DFT results

When an ultrathin sheet of HfSSe (+1% biaxial strain in its plane) is calculated with r2SCAN meta-GGA, the electron affinity is 4.95 eV. We ran GGA-PBEsol on an ultrathin sheet of BiBr4Li (+1% biaxial strain in its plane) and found that its electron affinity is 4.58 eV. When a sheet of GeSnS2Se2 is calculated with GGA-PBEsol, the electron affinity is 5.57 eV. When an ultrathin sheet of Ga6SSe2Te3 is calculated with DFT-LDA (remark: doubtful), the electron affinity is 4.30 eV. When an ultrathin sheet of chromium germanium telluride is calculated with GGA-PBE, the electron affinity is 4.59 eV. When an ultrathin sheet of molybdenum dibromide dioxide (-0.5% biaxial strain in its plane) is calculated with GGA-PBE, the electron affinity is 5.59 eV. We ran PBEsol+D3 on an ultrathin sheet of Br6CaMg2 and found that its electron affinity is 2.84 eV. When a sheet of CuInP2Se6 is calculated with HSE06 hybrid DFT, the electron affinity is 4.12 eV.